La2TiBiO6 (R3) by DFT (PBEsol) -> lattice constant a 5.926 Å, lattice constant c 15.48 Å
tetragonal VNbO4 (P-421m, #113) by DFT (PBE) -> lowest optical phonon at the zone centre (negative if imaginary) 79.16 cm⁻¹
orthorhombic ZrGeO4 (Cmmm, #65), (1 0 0) surface, 13.1 Å thick by DFT (PBE) -> electron affinity 6.50 eV
trigonal HfSTe (P3m1, #156), ultrathin sheet, 1L by DFT-LDA -> work function 4.98 eV
tetragonal Fe2SSe (P4mm, #99), ultrathin sheet, 3 layers thick by r2SCAN meta-GGA (remark: doubtful) -> work function 4.45 eV
monoclinic In3Al2P4Sb (Cm, #8), (0 1 0) surface, 6.2 Å thick by DFT (PBE) -> computed band gap 0.54 eV
orthorhombic TiGeO4 (Immm, #71) by DFT-LDA -> volume 11.1 Å³ per atom
Si2Se3S, ultrathin sheet by DFT (PBE) -> ionization potential 6.01 eV
monoclinic NaCuO2 (C2/m, #12) by r2SCAN+D3(BJ)-ATM -> shear modulus (Hill average) 39.36 GPa, Young's modulus (Hill average) 100.9 GPa, Poisson's ratio (Hill average) 0.281, longitudinal speed of sound in a polycrystal 5.420 km/s, transverse speed of sound in a polycrystal 2.990 km/s, elastic Debye temperature 443.7 K
orthorhombic SnGeO4 (Pmmm, #47) by MACE-MPA-0 (machine-learned potential) -> energy of formation -1.73 eV per atom
trigonal Na3Sc3Ag6As4P2 (P321, #150), neutral antisite silver on the arsenic sublattice (next to 6 Ag and 3 Na), simulation box of 36 atoms by DFT-LDA (remark: doubtful) -> net spin moment of the cell 0.000 μB, largest spin moment on one atom 0.000 μB
ZrHf2S6, sheet by r2SCAN meta-GGA -> ionization potential 6.65 eV